a-InGaZnO4 (cooling rate 270 K/ps), O atom (neighbours Ga at 1.84 Å (which has 4 O), In at 2.07 Å (5 O), In at 2.17 Å (5 O)), no defects, quench #1 by LAK ΔSCF on r²SCAN geometries (remark: not checked against measurements; a learned potential made the glass) → core-level O 1s binding-energy shift (relative to its element's mean in the defect-free film) -0.09 eV